First-principles data

Q: What does r2SCAN meta-GGA give for Sr2CaHf3O9 (space group P4/mmm) (at 4.5 GPa) (remark: doubtful)?
A: The m_h* (harmonic average over directions) is 1.242 m₀.

Task: estimate the DFT (PBE) result for LiC (space group Immm) (+3% biaxial strain in the (010) plane, other dimensions held).
Answer: m_h* (harmonic average over directions) 1.838 m₀, E_strain 5.753 meV/atom and ⟨σ_∥⟩ (tension positive) 2.494 GPa

Q: What does r2SCAN meta-GGA give for ScIn₂GaO₆ (space group R3) (+1.5% biaxial strain in the (0001) plane)?
A: The m_h* (harmonic average over directions) is 1.732 m₀.

Q: What does DFT (PBE) give for ordered Hf₀.₅Ti₀.₅I₄ (space group P2) (+1% uniaxial strain along [100])?
A: The m_h* (harmonic average over directions) is 0.668 m₀.

Task: estimate the PBEsol+SOC result for GaAl₃P₂As₂ (space group Pm) (+0.8% uniaxial strain along [001]).
Answer: m_h* (harmonic average over directions) 0.249 m₀

Q: What does DFT-LDA give for Sc₂InGaAl₂N₆ (space group C2) (remark: doubtful)?
A: The m_h* (harmonic average over directions) is 0.729 m₀.

Task: estimate the r2SCAN meta-GGA result for ordered Ge₁.₅Si₁.₅N₄ (space group Cc) (+0.75% biaxial strain in the (001) plane) (remark: doubtful).
Answer: m_h* (harmonic average over directions) 1.462 m₀

Task: estimate the PBE+D3(BJ) result for BeBrCl (space group Ima2) (+1% uniaxial strain along [001]) (remark: doubtful).
Answer: m_h* (harmonic average over directions) 3.247 m₀

Task: estimate the revPBE result for Ga₇P₄As₃ (space group Cm).
Answer: m_h* (harmonic average over directions) 0.173 m₀

Q: What does DFT (PBEsol) give for rutile-type calcium chloride (at 3 GPa)?
A: The m_h* (harmonic average over directions) is 1.921 m₀.

Task: estimate the PBE+SOC result for In₂GaP₃ (space group Imm2) (+1.5% uniaxial strain along [100], other dimensions held).
Answer: m_h* (harmonic average over directions) 0.180 m₀

Task: estimate the mBJ result for MgCd₂Zn₂S₅ (space group R3m).
Answer: m_h* (harmonic average over directions) 0.739 m₀

Task: estimate the DFT (PBEsol) result for a two-dimensional crystal of bismuth sulfide.
Answer: m_h* (harmonic average over directions) 0.907 m₀

Task: estimate the r2SCAN meta-GGA result for luzonite-type Ga₀.₇₅Al₀.₂₅As (+1.2% biaxial strain in the (001) plane).
Answer: m_h* (harmonic average over directions) 0.147 m₀, E_strain 2.407 meV/atom and ⟨σ_∥⟩ (tension positive) 1.419 GPa

Task: estimate the DFT-LDA result for PbHgS₂ (space group R3m).
Answer: m_h* (harmonic average over directions) 0.631 m₀

Task: estimate the DFT (PBE) result for berlinite-type gallium phosphate (-2% biaxial strain in the (0001) plane) (remark: doubtful).
Answer: m_h* (harmonic average over directions) 3.597 m₀